According to PBE, MoN in F-43m has a N(E) within ~0.2 eV of EF of 1.057 states/eV per atom and an average Fermi velocity of 3.831 10⁵ m/s.

At the PBE level, ThCr2Si2-type Ni₂KSe₂ shows a N(E) within ~0.2 eV of EF of 1.196 states/eV per atom, a direction-averaged Drude plasma frequency of 3.126 eV, a free-carrier plasma energy in the ab plane of 3.520 eV, a free-carrier plasma energy in the c direction of 2.131 eV, an orientation-averaged ρλ product of 13.77 10⁻¹⁶ Ω m² and a (ρλ)_ab of 10.63 10⁻¹⁶ Ω m².

According to PBE, WCO₄ in No. 216 (at 1.5 GPa) has a N(E) within ~0.2 eV of EF of 0.620 states/eV per atom.

According to LDA+U, YbSnWO₆ in No. 99 (remark: doubtful) has a N(E) within ~0.2 eV of EF of 0.044 states/eV per atom.

At the LDA level, As2IrCoO6 in P4mm shows a N(E) within ~0.2 eV of EF of 0.578 states/eV per atom, a spin polarization P close to the Fermi level of -14.54 % and a maximum atom-resolved spin moment of 1.127 μB.

At the optB86b-vdW level, Fe2P-type Pt₂Ge in No. 189 (+2.25% uniaxial strain along [1-100], other dimensions held) shows a N(E) within ~0.2 eV of EF of 0.226 states/eV per atom.

At the LDA level, L10 NiCu in No. 123 (remark: doubtful) shows a N(E) within ~0.2 eV of EF of 1.238 states/eV per atom.

According to PBEsol, RuMo₂Si₆ in No. 164 has a N(E) within ~0.2 eV of EF of 0.538 states/eV per atom.